With HSE06 on r2SCAN geometries, we obtain for an O atom (bonded to 1 In, 1 Ga and 1 Zn; 2.93 Å from the defect) at interstitial H (charge -1; as H on metal; nearest metals Ga at 1.6 Å, Zn at 3.0 Å, In at 3.0 Å, Zn at 3.1 Å and Ga at 3.2 Å) in non-crystalline InGaZnO<sub>4</sub> formed by cooling at 270 kelvin per picosecond (remark: such values missed their lab check; a learned potential made the glass; usually not the lowest form at this charge; includes a lasting rearrangement of the glass) a quadrupole coupling C_Q of ¹⁷O of 4.98 MHz.